DFT results

[HSE06] SrMnSeO6 [P312, no. 149], on the lattice of SrMnSO6: calculated bandgap = 3.47 eV
[PET-OMAD-S (machine-learned potential)] Ti2AuAg [Pmma, no. 51]: volume = 16.4 A^3/atom
[PBEsol] CsCoS2 [Immm, no. 71], -2.25% biaxial strain in the (100) plane: magnetic moment = 0.15 μ_B/atom
[SevenNet-0 (machine-learned potential)] Nb2VPd12 [I4/m, no. 87]: C44 = 63.43 GPa, ν_H = 0.403, longitudinal sound speed in the polycrystalline material = 4.571 km s⁻¹, S-wave velocity of the polycrystalline material = 1.840 km s⁻¹, Debye temperature (elastic) = 249.0 K
[PBEsol] Hf3Pt2NiSi3 [Imm2]: volume = 17.4 A^3/atom
[HSE06] Ag2Hg2TiS4 [I-42m] (remark: doubtful: it relaxed to a cell whose proportions differ from the given one's by over 8%): formation energy = -0.29 eV per atom
[PBEsol] AsTe [Fm-3m, no. 225], -1% uniaxial strain along [001]: volume = 24.9 A^3/atom
[LDA] Ta6Al7 [R-3m, no. 166], -2% uniaxial strain along [11-20]: calculated bandgap = 0.00 eV